First-principles data

r²SCAN gives Ni7 Pd1 Sb4 Zr4 (Cmc2_1) (long dopant–dopant distance) a minimum distance between the two palladium atoms of 4.837 Å.

r²SCAN predicts that Ag9 Cu6 Pd1 (C2/m) (long dopant–dopant distance) has a minimum distance between the two palladium atoms of 5.098 Å.

r²SCAN gives Sc2PdPt8Bi (I4/mmm) (far pair) a minimum distance between the two palladium atoms of 5.655 Å.

r²SCAN gives Pd1 W15 (R-3m) (dopants on nearby sites) a minimum distance between the two palladium atoms of 2.841 Å.

r²SCAN predicts that Ir10 La6 Pd2 Sb9 Sc3 (C2) (middle dopant pair) has a minimum distance between the two palladium atoms of 4.339 Å.